Formula & Symmetry & System & Theory & Remark & CBM depth below vacuum [eV] \\
\hline
TiSnO$_{4}$(010) slab & Cmmm & 13.3 Å film & DFT-PBE & - & 5.37 \\
InGaSe2 & R3m & sheet, 1 layer & DFT (LDA) & doubtful & 4.63 \\